First-principles data

[PBE0-D3(BJ)//ωB97X-D3(BJ)] the gas-phase oxidative addition PtCl2(CO)2 + GeH4 → PtH(GeH3)Cl2(CO)2 (remark: the same calculation in ωB97M-V missed its lab check on activation energies): activation enthalpy at 298 K relative to the separated reactants on the singlet surface = 83.1 kJ mol⁻¹
[rev-vdW-DF2] a-SiO₂ surface at a coverage of 4.1 OH/nm², band of the antisymmetric C-H stretch of CH3 bonded to C (4 modes per cell) at the reacting site before the step O-H* + (O)2Hf(NEtMe)2* → (O)3Hf(NEtMe)* + HNEtMe (earlier: Hf(NEtMe)4 binds at O-H and loses NEtMe as HNEtMe, then the grafted group loses NEtMe as HNEtMe to another O-H), 1.5 nm² cell (remark: one small patch, and a learned potential made the glass): average length of the stretching bonds = 1.102 Å
[DFT (r2SCAN)] (V_N + H) near the interface of GaN(0001) with overlying Al₂O₃, 0.9 Å into the GaN from interface 2, the N face, (000-1), of GaN against Al2O3 (remark: one site in one model; includes a wider rearrangement of the stack; the passivant doesn't stay bonded at the defect; an unsure charge correction; not checked against measurements): energy change upon passivation, with atoms supplied by or released as H₂ molecules and the Fermi energy at the center of the GaN bandgap (negative when exothermic) = 0.10 eV
[DFT (r2SCAN)] hexagonal La2O3 in P-3m1, Al on La's site next to a vacancy of O, charge 0, at a 4-fold site of O, C1 but nearly Cs symmetry, atom: the defect's Al, with 3 O as neighbours: highest single-atom vibrational wavenumber with all other atoms frozen = 409 cm-1, middle principal Einstein frequency of the atom with the rest of the lattice held fixed = 375 cm-1, Einstein wavenumber along the softest principal axis (all other atoms fixed) = 339 cm-1
[r2SCAN+rVV10//rev-vdW-DF2] Rh(hfac)(CO)2 adsorbed on Rh(211) precovered with 5.6 NH per nm², 1.78 nm² cell, hfac: hexafluoroacetylacetonate (remark: the same calculation in rev-vdW-DF2 missed its lab check on clean surfaces; the slab's lower magnetic state isn't used; it binds differently on the clean surface): ΔE_ads relative to the clean surface (positive = weaker adsorption) = 1.32 eV
[rev-vdW-DF2] adsorbed CH₃C on Al/Cu-terminated θ-CuAl₂(101), 1.41 nm² cell (remark: not checked against measurements): adlayer formation energy per adsorbate at 0.7/nm², with gaseous CH₄ and H₂ as reference states = 2.45 eV
[rev-vdW-DF2] Ni(PF₃)₄ adsorbed on (110)-oriented, Al/Ni-terminated NiAl after prior adsorption of 1.8 CH₃CH(CH₂)CH₃ per nm², 1.64 nm² cell: total net Bader charge summed over the adsorbate atoms = -0.13 e, Δφ on adsorption = 0.08 eV, ω_max of the adsorbate (harmonic) = 896 cm-1
[rev-vdW-DF2] the reaction SiH2I2* → SiH2I* + I* on Ni-terminated δ-Ni2Si(100) (axes b < a < c) precovered with 2.9 CH2CHCH2 per nm², 1.05 nm² cell (remark: not checked against measurements; the layer rearranges into a higher form than its reference, and a lower one may exist; it may split as it lands): surface reaction energy ΔE, each adsorbate in its own cell = -0.62 eV
[B3LYP-D4/C-PCM with no outer waters] aqueous [Mn(C6H4O2)(OH)(H2O)2]⁻, distorted trigonal bipyramidal, sextet, ligand bound by 2 phenolic O; ligand, in any protonation state: catecholate: shortest bond length from Mn to the ligand's phenolic O = 2.092 Å, longest bond length from Mn to the ligand's phenolic O = 2.111 Å, Mn–O distance to the hydroxido ligand = 2.020 Å, shortest bond distance between manganese and an aqua ligand = 2.275 Å, greatest manganese–oxygen bond length to an aqua ligand = 2.321 Å
[HSE06 ΔSCF on r2SCAN+rVV10 geometries] bare, unpassivated amorphous Al₂O₃, C atom (bonded to 3 H and Al; one of 2 alike) of intact adsorbed AlMe3, coverage 0.90 per nm² (remark: not checked against measurements; one small patch, and a learned potential made the glass; at best metastable, as a reacted form is lower): C 1s binding energy shift relative to C bonded to 3 H and Al in gas-phase trimethylaluminum = -0.47 eV
[PBEsol on HSE06 geometries] GaAs, Ga on the As site adjacent to a N-for-As substitution, charge -1, spin 1/2, about C1 symmetry, nucleus: Ga with 4 Ga at 2.38 to 2.50 Å, part of the defect and with the most spin (remark: the isotropic part lacks core polarization): A_iso(⁶⁹Ga) = -7.44 MHz, Ga-69 dipolar hyperfine constant A_dip (A∥ = A_iso + 2A_dip) = 62.8 MHz
[binary-encounter-Bethe (BEB) theory on Hartree-Fock orbitals with an ωB97M-V threshold] gaseous La(NH2)(OEt)2, name: amidodiethoxolanthanum (remark: not checked against measurements): maximum total EI cross section = 22.0 Å², E(σ_max) for electron-impact ionization = 79 eV
[DD-PBE0 on r2SCAN geometries] added Y atom in a-La₂O₃, Fermi level at mid-gap (remark: not checked against measurements; a learned potential made the glass): most stable charge state = 3 e
[LC-ωPBE-D3(BJ)/SMD//B3LYP-D4] the aqueous cleavage of the Ge-Si bond of Ge(SiH3)(OH)F-SiH3 (a cluster model of SiGe) by HF, 3 further explicit waters, etchant at 1 mol/L, associative path (remark: this method missed its lab check): G_rel of the reactant complex (RC) at 25 °C, with the infinitely separated reactants set to zero = 21.7 kJ mol⁻¹, ΔG(INT1, adduct) at 25 °C relative to separated reactants = 28.6 kJ mol⁻¹, free energy of the second transition state (Ge–Si bond breaking) relative to the isolated reactants at 25 °C = 171.7 kJ mol⁻¹, relative free energy of the bond-cleaved second intermediate bearing a new group on its center (25 °C, sum of isolated reactants set to zero) = 161.4 kJ mol⁻¹, TS3 Gibbs energy vs. free reactants (2 H transfers, 25 °C) = 165.1 kJ mol⁻¹, relative free energy of the product complex (PC) at 25 °C, with the sum of the isolated reactants set to zero = -8.0 kJ mol⁻¹
[HSE06 on r2SCAN geometries] a-In-Ga-O (cation ratio In:Ga = 2:1), In atom (with a share of the trapped electrons; neighbours O at 2.15, 2.28, 2.38 and 2.41 Å; nearest metal In at 3.02 Å; 3.02 Å from the defect) at interstitial H (charge -1; as a hydroxyl; nearest metals In at 2.8 Å, In at 2.8 Å, In at 3.0 Å, In at 3.0 Å and In at 3.2 Å) (remark: such values missed their lab check, which had only other elements; a learned potential made the glass; metals trap two of the electrons, and in HSE06 such forms are almost never as stable as charge +1; includes a lasting rearrangement of the glass): ¹¹⁵In nuclear quadrupole coupling constant (C_Q) = -374 MHz, EFG asymmetry parameter η = 0.30
[PW6B95-D3(BJ)//ωB97X-D3(BJ)] gas-phase protolysis Rh(cod)Cp + HBr → Rh(cod)Br + CpH, cod: 1,5-cyclooctadiene (remark: the same calculation in ωB97M-V missed its lab check on transition metals' reaction enthalpies): enthalpy of reaction at 298 K = 57.0 kJ mol⁻¹
[DFT (r2SCAN)] BaZrO₃ in Pm3̄m, cubic perovskite structure, in tension along [111], other stresses relaxed: ρv² of the slowest elastic wave at 5% elongation = 85.4 GPa
[collision-limit rate theory on ωB97M-V//ωB97X-D3(BJ) (ωB97X-V for some structures)] the gas-phase protolysis MoCl5 + CH3C(O)OH → Mo(CH3C(O)O)Cl4 + HCl (remark: this method missed its lab check on rates; no saddle was found, and the real rate may be far lower): log10 of an upper limit on the rate constant (cm³ molecule⁻¹ s⁻¹) at 100 °C in the high-pressure limit = -9.5, log10 of an upper limit on the rate constant (cm³ molecule⁻¹ s⁻¹) at 200 °C in the high-pressure limit = -9.5, log10 of an upper limit on the rate constant (cm³ molecule⁻¹ s⁻¹) at 300 °C in the high-pressure limit = -9.5, log10 of an upper limit on the rate constant (cm³ molecule⁻¹ s⁻¹) at 400 °C in the high-pressure limit = -9.5
[ωB97X-D3(BJ)] transition structure for formation of CoHCl and SiH₃SiH₂Cl via gas-phase ligand exchange of CoCl₂ with Si₂H₆, quartet path: d(Si–Cl) of the forming bond = 2.28 Å, Mayer bond order of the developing silicon–chlorine bond = 0.72
[HSE06 ΔSCF] bilayer of a-Al₂O₃ on top of a-InGaZn₄O₇, O atom (bonded to 3 Al at 1.79 to 1.93 Å; 3.6 Å into the amorphous Al2O3 from the interface) in a stack (remark: atoms' shifts narrowly missed their lab check; one small model of the interface): core-level shift (CLS) of O 1s from its mean binding energy at interior sites of the amorphous Al₂O₃ = 0.20 eV
[B3LYP-D4/C-PCM] cleavage of the Ge–O bond of GeH₃-OH by HF in the presence of H₃O⁺ in water, 3 further explicit waters, etchant at 1 mol/L, its parts already together, associative path (remark: this method missed its lab check): free energy difference at 25 °C between the two points that fix the ωB97M-V barrier (upper minus lower) = 14.1 kJ mol⁻¹
[HISS] diamond cubic Si in Fd-3m, Te on Si's site next to Te on Si's site, net spin 1 μB at charge +1 and 0 μB at charge 0 (remark: depends on the cell's size; this method missed its lab check): (+/0) level relative to the valence band maximum = 1.34 eV, (+/0) level's depth below the conduction band minimum = 0.08 eV
[rev-vdW-DF2] S at the Mo(110)/bilayer graphene coincidence interface, one solute atom per 1.12 nm², matched at 16:22 surface cells, rotated by 6.2°, graphene strained by -0.1% and -2.6% (remark: the same calculation in r2SCAN missed its lab check; an idealized interface, with no sites tried inside the graphene): change in Griffith work of interfacial separation per solute atom (Rice-Wang, negative if embrittling), solute on the molybdenum fracture surface = -1.73 eV
[DFT (r2SCAN)] layered hexagonal phase of AlN containing calcium at 16.7% and zirconium at 16.7% of the cation sites, constrained to stay flat, clamped to the wurtzite phase's (0001) plane at -2% biaxial strain, one quasi-random Al32Ca8Zr8N48 cell (remark: not checked against measurements): lattice parameter a = 3.244 Å, unit-cell parameter c = 4.928 Å